AlCrV2O6 in #146 by HSE06 (remark: the magnetic order is undecided) => magnetic moment 0.3 μB per atom
Ag3TaTe3Se in Pmn21 by r²SCAN => magnetic moment 0.0 μB per atom
MnMo2O4 in Fd-3m by r2SCAN+U (remark: the magnetic order is undecided) => magnetic moment 0.0 μB per atom
Sb2Se2S in #166 by HSE06+D3 => magnetic moment 0.0 μB per atom
CaNd2Al2O7 in I4/mmm by HSE06 (remark: 4f moments left out) => magnetic moment 0.0 μB per atom
Ba2AgTaO5 in #65 by r²SCAN => magnetic moment 0.0 μB per atom
Sn(PO4)F in #85 by r²SCAN => magnetic moment 0.0 μB per atom
HfZr2N3 in #139 by r2SCAN+rVV10 => magnetic moment 0.0 μB per atom